PET-MAD-S 1.6 (machine-learned potential) predicts that Sb on the Bi site (8-fold site) in CuHf$_{2}$Bi$_{3}$ (P$\bar{4}$m2) (1 in 12) has a substitution energy of -0.6 eV. PET-OMat-S (machine-learned potential) gives Zr on the U site (next to 2 Fe and 12 Si) in U$_{3}$Fe$_{2}$Si$_{7}$ (P2/m) (1 in 6) a substitution energy of 0.0 eV. rMS-RPBEl gives Bi on the In site (site 3 of 3) in Pt$_{3}$In$_{2}$ (P6$_{3}$/mmc) (1 in 16) (remark: doubtful: it includes the strain energy of another functional's geometry) a substitution energy of 1.2 eV. r2SCAN-L gives Pb on the Si site in Hf$_{3}$Si$_{2}$ (P4/mbm) (1 in 12) (remark: doubtful: it includes the strain energy of another functional's geometry) a substitution energy of 2.8 eV. r2SCAN+D3(BJ)-ATM gives Sn substituting for As in Cs2Al2As2O9 (P-1) (1 in 8) a substitution energy of 2.5 eV. rVV10 predicts that Ir on the Fe site in LiLa$_{2}$FeO$_{6}$ (R$\bar{3}$) (1 in 4) (remark: not the ground state; doubtful: it includes the strain energy of another functional's geometry) has a substitution energy of 1.9 eV. MACE-MPA-0 (machine-learned potential) predicts that S substituting for Se (6-fold site) in Nb6SnSe8 (P-3) (1 in 16) has a substitution energy of -0.4 eV. DFT (r2SCAN) predicts that Y on the Hf site in ScHfZr$_{2}$ (P4/mmm) (1 in 8) has a substitution energy of 0.1 eV. DFT (PBEsol) predicts that Cl on the N site in Y$_{9}$In$_{3}$N$_{2}$ (P$\bar{3}$m1) (1 in 4) has a substitution energy of 1.8 eV. PET-OMat-S (machine-learned potential) gives Mg on the Sn site in AZTS (I$\bar{4}$2m) (1 in 4) a substitution energy of -0.6 eV. DFT (PBEsol) gives Si on the Bi site (site 2 of 2) in LiIrBi$_{2}$O$_{6}$ (R3) (1 in 6) a substitution energy of -2.2 eV. DFT (PBEsol) predicts that Cl on the S site in CdHg$_{3}$STe$_{3}$ (Amm2) (1 in 4) has a substitution energy of -0.2 eV. hybrid DFT (HSE06) gives Sn on the Al site (site 1 of 3) in InGa$_{4}$Al$_{3}$As$_{8}$ (Pm) (1 in 6) (remark: doubtful) a substitution energy of 2.1 eV. r2SCAN+rVV10 predicts that Hg on the Cu site (site 1 of 2) in enargite Cu$_{3}$AsS$_{4}$ (1 in 12) has a substitution energy of 1.2 eV. MACE-MPA-0 (machine-learned potential) predicts that Sb on the S site (site 4 of 5) in Cd$_{2}$Zn$_{5}$S$_{5}$Se$_{2}$ (R3m) (1 in 15) has a substitution energy of 2.4 eV. hybrid DFT (HSE06) predicts that Zn substituting for Al in Nb3Mo3PtAl (R3) (1 in 4) has a substitution energy of 1.1 eV. r2SCAN+rVV10 predicts that Fe on the Bi site (site 1 of 2) in La$_{4}$Bi$_{3}$Te (I4/mmm) (1 in 12) has a substitution energy of 5.1 eV. SCAN predicts that Te on the S site in Ag$_{2}$HgSiS$_{2}$Se$_{2}$ (Fmm2) (1 in 8) (remark: doubtful: it includes the strain energy of another functional's geometry) has a substitution energy of 0.7 eV. hybrid DFT (HSE06) predicts that Zn on the Al site (next to 12 Al) in AuAl$_{7}$ (Fm$\bar{3}$m) (1 in 56) has a substitution energy of 0.3 eV. MS-PBEl gives Zn substituting for Ti in Ti3Al (P63/mmc) (1 in 18) (remark: doubtful: it includes the strain energy of another functional's geometry) a substitution energy of 0.2 eV. PBEsol+D3(BJ) predicts that Sn on the P site (site 1 of 4) in In$_{3}$GaP$_{2}$As$_{2}$ (R3m) (1 in 12) (remark: doubtful: it includes the strain energy of another functional's geometry) has a substitution energy of 1.5 eV. PET-OMat-S (machine-learned potential) predicts that Cu substituting for Co in YCo2AlC (Cmcm) (1 in 12) has a substitution energy of 0.8 eV. MACE-MPA-0 (machine-learned potential) gives Ni on the Si site in tetragonal iron disilicide (1 in 16) a substitution energy of 0.5 eV. MACE-MPA-0 (machine-learned potential) gives P on the O site (site 1 of 4) in Ba$_{4}$Ru$_{3}$O$_{10}$ (Cmce) (1 in 20) a substitution energy of 3.2 eV.